triclinic Y4MgRh3O12 (P-1, No. 2); r2SCAN; E_form: -2.63 eV/atom
orthorhombic Ba4BiSbO (Cmcm, No. 63); r²SCAN+rVV10; E_form: -1.77 eV/atom
rhombohedral Ag6TaF12 (R-3, No. 148); r2SCAN; E_form: -1.91 eV/atom
Rb2LiMnH6 (P-3m1); r2SCAN; E_form: -0.29 eV/atom
rhombohedral YAg3Se3 (R-3, No. 148); r2SCAN; E_form: -0.85 eV/atom
Mg5MnRh6 (Cmmm); r2SCAN; E_form: -0.47 eV/atom
tetragonal SrFeZnP (P4/nmm, No. 129); r²SCAN+rVV10; E_form: -0.53 eV/atom
Cs3SbS3 (P213); r²SCAN+rVV10; E_form: -1.19 eV/atom